| formula | system | functional | remark | initial-state Cl 2p3/2 chemical shift referenced to Cl bonded to 3 F atoms in the free ClF3 molecule [eV] |
|---|---|---|---|---|
| Si(111) surface with each topmost Si atom capped by one CH3 | Cl atom (in ClF, which has no bond to the surface; bonded to F) of reacted ClF3 (split into ClF (with no bond to the surface), CH3F (with CH3 from the slab, with no bond to the surface) and F (on Si)), coverage 0.87 × 10¹⁴ cm⁻² | r²SCAN ΔSCF on r²SCAN+rVV10 geometries | not checked against measurements; other products may be lower | -4.83 |